Simulation summary

| crystal | system | method | remark | log₁₀ of the equilibrium fractional surface coverage of the undissociated molecule at 250 °C, reactions excluded |
|---|---|---|---|---|
| methylated a-SiO2 (SiOCH model) with 2.8 Si-CH3 and 1.4 OH per nm² | HfCl4 adsorbed on a full inhibitor layer of bis(dimethylamino)dimethylsilane (bound by SiMe2(NMe2)2 + H* → SiC4H12N* + C2H7N; 0.7 per nm²), 1.45 nm² supercell, gas pressure 10 Pa | transition-state theory on r2SCAN+rVV10 | not checked against measurements; one patch of a glass that a learned potential made; the slab may have a lower form; with estimated vibrations | -8.9 |
| β-Si3N4(0001) with 6.0 × 10¹⁴ cm⁻² OH and 6.0 × 10¹⁴ cm⁻² NH | tetrakis(dimethylamido)hafnium adsorbed, 1.50 nm² supercell, gas pressure 10 Pa | transition-state theory on r2SCAN+rVV10 | not checked against measurements; the slab has a lower form | -7.4 |
| clean TiN(100) | phenylphosphonic acid adsorbed, 1.16 nm² supercell, gas pressure 10 Pa | transition-state theory on optB88-vdW//r2SCAN+rVV10 | not checked against measurements | 0.0 |
| bare molybdenum(110) | dicarbonyl(methylcyclopentadienyl)(nitrosyl)molybdenum adsorbed on a full inhibitor layer of bis(dimethylamino)dimethylsilane (bound by SiMe2(NMe2)2 → SiC6H17N2* + ½ H2; 2.0 per nm²), less one molecule per cell,, 1.54 nm² supercell, gas pressure 10 Pa | transition-state theory on r2SCAN+rVV10 | not checked against measurements; the adsorbed molecule has taken so much charge that it has all but reacted; with estimated vibrations | 0.0 |
| bare Cu(111) | tetrakis(tert-butoxo)hafnium adsorbed on a full inhibitor layer of butanethiol (bound by BuSH → C4H9S* + ½ H2; 6.1 per nm²), less one molecule per cell,, 1.48 nm² cell, gas at 10 Pa | transition-state theory on rev-vdW-DF2//r2SCAN+rVV10 | not checked against measurements; with estimated vibrations | -10.8 |
| amorphous HfO2 with 6.7 OH per nm² | tetrakis(dimethylamido)hafnium adsorbed on a full inhibitor layer of trimethoxy(propyl)silane (bound by Si(nPr)(OMe)3 + H* → SiC5H13O2* + CH4O; 2.5 per nm²), less one molecule per cell,, 1.19 nm² cell, gas at 10 Pa | transition-state theory on ωB97M-V//r2SCAN+rVV10 | not checked against measurements; one patch of a glass that a learned potential made; with estimated vibrations | -6.0 |
| bare ruthenium(0001) | bis(cyclopentadienyl)ruthenium adsorbed on a full inhibitor layer of 3-hexyne (bound by hexyne → C6H9* + ½ H2; 3.2 per nm²), 1.57 nm² supercell, gas pressure 10 Pa | transition-state theory on rev-vdW-DF2//r2SCAN+rVV10 | not checked against measurements; with estimated vibrations | -7.7 |
| bare tungsten(110) | Mo(CO)6 adsorbed on a full inhibitor layer of 1-hexyne (bound by BuCCH → C6H9* + ½ H2; 5.4 per nm²), less one molecule per cell,, 1.48 nm² supercell, gas pressure 10 Pa | transition-state theory on rev-vdW-DF2//r2SCAN+rVV10 | not checked against measurements; its electronic state is in doubt; with estimated vibrations | -10.1 |